When hexagonal HfMn6Sn6 (space group No. 191) (-1.5% axial strain in the [0001] direction) is calculated with DFT-PBEsol, the average volume per atom is 16.4 Å3/atom.
When monoclinic ordered Sn0.25Ge0.75Se (space group No. 6) is calculated with DFT-HSE06, the calculated band gap E_g is 1.09 eV.
When hexagonal Pd2Si (space group No. 194) is calculated with AM05, the DOS within ~0.2 eV of E_F is 0.451 states/eV per atom.
We ran PBE+D3(BJ) on hexagonal InN (space group No. 187) (P-6m2 starting geometry) and found that its energy relative to wurtzite is 353.4 meV per atom.
We ran DFT-PBEsol on Hf2ZrGeSi2N8 (space group C2) (-1% uniaxial strain along [010]) and found that its calculated lowest direct band-gap energy E_dir is 1.776 eV.
We ran DFT-PBE on tetragonal Pt2Bi (space group No. 129) (-0.5% biaxial strain parallel to (100)) and found that its lattice parameter c is 7.423 Å, its theoretical density is 16.56 g/cm³, its average nearest-neighbour interatomic distance is 2.829 Å, its distance from platinum to the closest atom in its first coordination shell is 2.787 Å, its longest Pt–neighbour distance in the first coordination sphere is 2.937 Å and its out-of-plane strain ε_⊥ for the (100) orientation is 0.865 %.
When spinel Mg2GeO4 (-1% biaxial strain parallel to (110)) is calculated with DFT (LDA), the energy relative to the unstrained structure is 2.179 meV per atom and the average in-plane stress (tensile positive) is -3.564 GPa.
When Sr2Ti2Ir4Ga (space group C2/m) is calculated with DFT-PBE, the ⟨d_NN⟩ (Ti site, 5-fold coordination) is 2.602 Å.
When trigonal Hg2Zn2S3Se (space group No. 156) is calculated with SevenNet-l3i5 (machine-learned potential), the bulk modulus K is 52 GPa.
When monoclinic InSb3Se2Te4 (space group No. 6) is calculated with PBE+D3(BJ), the ⟨d_NN⟩ (In site, 6-fold coordination) is 2.931 Å.
We ran DFT (LDA) on rock-salt TaC (space group Fm-3m) and found that its DOS within ~0.2 eV of E_F is 0.301 states/eV per atom and its mean magnitude of the group velocity on the Fermi surface is 9.840 10⁵ m/s.
We ran DFT-PBEsol on MnFeCo3Pt3 (space group R-3m) (on the lattice of MnFeCo3Ni3) and found that its largest on-site spin moment is 2.489 μB.